First-principles data

When the Mössbauer hyperfine parameters of 119Sn in TmAgSn (P63mc) is calculated with DFT-r2SCAN, the isomer shift against CaSnO3 or SnO2 (Sn) is 1.66 mm/s, the quadrupole splitting (Sn) is -0.46 mm/s, the field gradient Vzz (Sn) is 5.56 ×10²¹ V/m² and the field gradient's asymmetry (Sn) is 0.00.